DFT results

4L MoS2 (AbA BaB AcA CaC) (stacking listed bottom to top, anions in uppercase) was studied in r2SCAN+rVV10, where its vertical distance between the adjacent surface atomic planes of layers 1 and 2, counted from the bottom equals 3.117 angstrom, its vertical distance between the adjacent surface atomic planes of layers 2 and 3, counted from the bottom equals 3.090 angstrom and its vertical distance between the adjacent surface atomic planes of layers 3 and 4, counted from the bottom equals 3.116 angstrom.
Within rev-vdW-DF2, AbA-BcB-CbC-stacked 3-layer WS2 (stacking listed bottom to top, anions in uppercase) (remark: not checked against measurements) is found to have a vertical distance between the adjacent surface atomic planes of layers 1 and 2, counted from the bottom of 3.051 angstrom and a vertical distance between the adjacent surface atomic planes of layers 2 and 3, counted from the bottom of 3.056 angstrom.